compound & system & method & remark & result \\
\hline
lithium- and tantalum-codoped wurtzite GaN, with 16.7% and 16.7% of cation sites occupied, respectively & stress-free, one quasi-random Ga32Li8Ta8N48 cell, single domain & PBEsol & the same calculation in r2SCAN+rVV10 missed its lab check; the gap is narrow, which makes responses unsure; functionals disagree widely & piezoelectric constant d33 9.3 pm/V; piezoelectric constant d33,f of a clamped film (along c) 6.18 pm/V \\
Ca/W co-substituted Pca2₁ Hf$_{0.5}$Zr$_{0.5}$O$_{2}$ (Ca on 3.12% of cation sites, W on 3.12% of cation sites) & stress-free, one quasi-random Hf15Zr15CaWO64 cell, single domain, axis 1 the long one and 3 along the polarization as counted from fluorite & HSE06 & not checked against measurements & piezoelectric constant d33 -1.8 pm/V; piezoelectric constant d31 -7.3 pm/V; piezoelectric constant d32 -1.7 pm/V; piezoelectric constant d15 -5.2 pm/V; piezoelectric constant d24 6.2 pm/V; piezoelectric constant d33,f of a clamped film (along c) -3.98 pm/V \\
non-centrosymmetric orthorhombic Pca21 HfO$_{2}$ with S on 3.12% of the anion positions & stress-free, Hf32O62S2 cell, single domain, axis 1 the long one and 3 along the polarization as counted from fluorite & PBEsol & not checked against measurements & piezoelectric constant d33 -2.8 pm/V; piezoelectric constant d31 -1.8 pm/V; piezoelectric constant d32 -2.1 pm/V; piezoelectric constant d15 -2.1 pm/V; piezoelectric constant d24 8.8 pm/V; piezoelectric constant d33,f of a clamped film (along c) -4.10 pm/V \\
Si/Ce co-substituted Pca2₁ Hf$_{0.5}$Zr$_{0.5}$O$_{2}$ (Si on 3.12% of cation sites, Ce on 3.12% of cation sites) & stress-free, one quasi-random Hf15Zr15SiCeO64 cell, single domain, axis 1 the long one and 3 along the polarization as counted from fluorite & PBEsol & not checked against measurements & piezoelectric constant d33 -2.0 pm/V; piezoelectric constant d31 -2.2 pm/V; piezoelectric constant d32 -2.6 pm/V; piezoelectric constant d15 -1.7 pm/V; piezoelectric constant d24 9.7 pm/V; piezoelectric constant d33,f of a clamped film (along c) -3.64 pm/V \\
polar orthorhombic (Pca21) Hf0.75Zr0.25O2 with Si on 3.12% of the cation sites & stress-free, one quasi-random Hf23Zr8SiO64 cell, single domain, axis 1 the long one and 3 along the polarization as counted from fluorite & PBEsol & not checked against measurements & piezoelectric constant d33 -2.2 pm/V; piezoelectric constant d31 -4.6 pm/V; piezoelectric constant d32 -1.8 pm/V; piezoelectric constant d15 -5.5 pm/V; piezoelectric constant d24 10.1 pm/V; piezoelectric constant d33,f of a clamped film (along c) -4.05 pm/V \\
zirconium-doped wurtzite ZnO (2.08% of the cation sites) with 2.08% compensating cation vacancies & stress-free, one quasi-random Zn46ZrO48 cell, single domain & LDA & the same calculation in r2SCAN+rVV10 missed its lab check & piezoelectric constant d33 13.4 pm/V; piezoelectric constant d31 -6.4 pm/V; piezoelectric constant d15 -13.2 pm/V; piezoelectric constant d33,f of a clamped film (along c) 6.61 pm/V \\
Y- and Cl-doped o-ZrO$_{2}$ (Pca2₁), Y on 3.12% of cation sites and Cl on 1.56% of anion sites & stress-free, one quasi-random Zr31YO63Cl cell, single domain, axis 1 the long one and 3 along the polarization as counted from fluorite & r2SCAN+rVV10 & not checked against measurements & piezoelectric constant d33 -2.9 pm/V; piezoelectric constant d31 -2.6 pm/V; piezoelectric constant d32 -3.2 pm/V; piezoelectric constant d15 -3.2 pm/V; piezoelectric constant d24 8.0 pm/V; piezoelectric constant d33,f of a clamped film (along c) -4.73 pm/V \\
wurtzite ZnO doped with Na on 8.33% of cation sites and charge-compensated by vacancies on 4.17% of the O sites & stress-free, one quasi-random Zn44Na4O46 cell, single domain & r2SCAN+rVV10 & this method missed its lab check & piezoelectric constant d33 14.1 pm/V; piezoelectric constant d31 -6.9 pm/V; piezoelectric constant d15 -16.0 pm/V; piezoelectric constant d33,f of a clamped film (along c) 6.92 pm/V \\
Sr/Ta co-substituted Pca2₁ ZrO$_{2}$ (Sr on 6.25% of cation sites, Ta on 12.5% of cation sites) & stress-free, one quasi-random Zr26Ta4Sr2O64 cell, single domain, axis 1 the long one and 3 along the polarization as counted from fluorite & r2SCAN & not checked against measurements & piezoelectric constant d33 -0.8 pm/V; piezoelectric constant d31 -8.7 pm/V; piezoelectric constant d32 -3.7 pm/V; piezoelectric constant d15 -4.6 pm/V; piezoelectric constant d24 12.8 pm/V; piezoelectric constant d33,f of a clamped film (along c) -3.97 pm/V \\
Ga/V co-substituted Pca2₁ ZrO$_{2}$ (Ga on 3.12% of cation sites, V on 3.12% of cation sites) & stress-free, one quasi-random Zr30GaVO64 cell, single domain, axis 1 the long one and 3 along the polarization as counted from fluorite & HSE06 & not checked against measurements & piezoelectric constant d33 -1.9 pm/V; piezoelectric constant d31 -8.7 pm/V; piezoelectric constant d32 -2.1 pm/V; piezoelectric constant d15 -9.9 pm/V; piezoelectric constant d24 9.2 pm/V; piezoelectric constant d33,f of a clamped film (along c) -4.34 pm/V \\
non-centrosymmetric orthorhombic Pca21 HfO$_{2}$ with Se on 1.56% of the anion positions & stress-free, Hf32O63Se cell, single domain, axis 1 the long one and 3 along the polarization as counted from fluorite & r2SCAN+rVV10 & not checked against measurements & piezoelectric constant d33 -2.3 pm/V; piezoelectric constant d31 -2.5 pm/V; piezoelectric constant d32 -2.0 pm/V; piezoelectric constant d15 -2.5 pm/V; piezoelectric constant d24 7.2 pm/V; piezoelectric constant d33,f of a clamped film (along c) -3.74 pm/V \\
polar orthorhombic (Pca21) ZrO2 with La on 3.12% of the cation sites and V on 3.12% of the cation sites & stress-free, one quasi-random Zr30LaVO64 cell, single domain, axis 1 the long one and 3 along the polarization as counted from fluorite & LDA & not checked against measurements & piezoelectric constant d33 -4.1 pm/V; piezoelectric constant d31 -3.6 pm/V; piezoelectric constant d32 -3.0 pm/V; piezoelectric constant d15 -3.2 pm/V; piezoelectric constant d24 10.6 pm/V; piezoelectric constant d33,f of a clamped film (along c) -6.26 pm/V \\
Ca/Ta co-substituted Pca2₁ Hf$_{0.5}$Zr$_{0.5}$O$_{2}$ (Ca on 6.25% of cation sites, Ta on 12.5% of cation sites) & stress-free, one quasi-random Hf13Zr13Ta4Ca2O64 cell, single domain, axis 1 the long one and 3 along the polarization as counted from fluorite & PBEsol & not checked against measurements & piezoelectric constant d33 -2.7 pm/V; piezoelectric constant d31 -3.2 pm/V; piezoelectric constant d32 -2.2 pm/V; piezoelectric constant d15 -2.2 pm/V; piezoelectric constant d24 10.0 pm/V; piezoelectric constant d33,f of a clamped film (along c) -4.44 pm/V \\
polar orthorhombic Hf$_{0.25}$Zr$_{0.75}$O$_{2}$ (space group 29) with a cation-site Si fraction of 6.25% & stress-free, one quasi-random Zr23Hf7Si2O64 cell, single domain, axis 1 the long one and 3 along the polarization as counted from fluorite & r2SCAN & not checked against measurements; a more distorted form of the stress-free polar phase is lower; uncertain, as one strain is very soft & piezoelectric constant d33 -4.0 pm/V; piezoelectric constant d31 -8.4 pm/V; piezoelectric constant d32 -0.5 pm/V; piezoelectric constant d15 -15.2 pm/V; piezoelectric constant d24 11.6 pm/V \\
wurtzite GaN with Be on 8.33% of the cation sites and Hf on 8.33% of the cation sites & stress-free, one quasi-random Ga40Be4Hf4N48 cell, single domain & PBEsol & the same calculation in r2SCAN+rVV10 missed its lab check & piezoelectric constant d33 4.0 pm/V; piezoelectric constant d31 -1.9 pm/V; piezoelectric constant d15 -3.1 pm/V; piezoelectric constant d33,f of a clamped film (along c) 2.84 pm/V \\